DFT results

HfTiSi2O8 [C222], -1.5% uniaxial strain along [010]; DD-PBE0; calculated band gap 4.77 eV
Sr2Au [Pnnm], -1.2% biaxial strain in the (010) plane; PET-MAD-S 1.6 (machine-learned potential) (remark: without LO-TO splitting); highest zone-center phonon frequency 127 cm⁻¹
Fe2Al [I4/mcm]; PBEsol+DMFT; calculated band gap 0.00 eV
strontium metatantalate (SrTa2O6) [P4/mmm]; DFT-r2SCAN; lattice constant a 3.932 Å; lattice constant c 7.968 Å; density 7.351 g/cm³; mean distance to the nearest neighbour 2.047 Å
CaPb2SnTe4 [P4/mmm], on the lattice of SrPb2SnTe4; evGW0@PBEsol; calculated band gap 0.79 eV
HfZr2Ru3 [P4/mmm]; WC; density of states within about 0.4 eV of the Fermi level 0.358 states/eV per atom
manganese ditelluride (MnTe2) [P-3m1]; PBEsol+SOC; density of states within about 0.2 eV of the Fermi level 0.526 states/eV per atom; largest spin moment on one atom 3.311 μB; largest orbital moment on one atom, in size 0.075 μB [observed: MnTe2 (pyrite, Pa-3): ordered moment 5 μB (for Mn)]
CaMg2Ag2 [I4/mmm], +2% biaxial strain in the (100) plane; DFT-HSE06; density of states within about 0.2 eV of the Fermi level 0.404 states/eV per atom
Bi2In2STe5 [R3m]; r2SCAN+SOC (remark: doubtful: it includes the strain energy of another functional's geometry); formation energy -0.28 eV per atom
Bi3SbO2Se4 [Cm]; DFT (LDA); calculated smallest direct gap 1.147 eV
ScSbV2O8 [P2]; DFT-HSE06; lowest optical phonon at the zone centre (negative if imaginary) 24.06 cm⁻¹
Ta3VPt4 [I4/mmm]; HISS; volume 15.4 Å³ per atom
half-Heusler TiPdGe, -0.75% biaxial strain in the (110) plane; TASK; calculated band gap 0.79 eV
Sr2Al7GaS14 [P1]; r2SCAN+rVV10; calculated band gap 2.90 eV
Ga3AlSbP3 [Pm]; DFT (LDA); volume 21.8 Å³ per atom
LaSnN2I [P21/m], at 2 GPa; SevenNet-0+D3(BJ) (machine-learned potential) (remark: doubtful: it relaxed to a cell whose proportions differ from the given one's by over 8%); lowest optical phonon at the zone centre (negative if imaginary) 48.30 cm⁻¹
AgCu5 [R32]; DFT (LDA); density of states within about 0.2 eV of the Fermi level 0.329 states/eV per atom
Zn5S4Te [I-4m2]; DFT-HSE06; calculated smallest direct gap 2.209 eV; hole mass (harmonic mean over directions) 0.461 m_e
BaCaCdSe3 [Cmcm]; r2SCAN0; calculated band gap 3.73 eV
YNbO4 [P2/c], +2.4% uniaxial strain along [100], other dimensions held; CHGNet 0.3.0 (machine-learned potential); lowest optical phonon at the zone centre (negative if imaginary) 107.1 cm⁻¹
IrPdO2 [R-3m]; HISS+SOC; density of states within about 0.2 eV of the Fermi level 0.091 states/eV per atom
GaAlO3 [R-3]; r2SCAN+D3(BJ)-ATM; volume 9.0 Å³ per atom
Cs2TlVSe4 [I-42m], at 1 GPa; mBEEF; volume 35.8 Å³ per atom
HfMoSi2C4 [P3m1], +1% biaxial strain in the (0001) plane; SevenNet-l3i5 (machine-learned potential); volume 12.9 Å³ per atom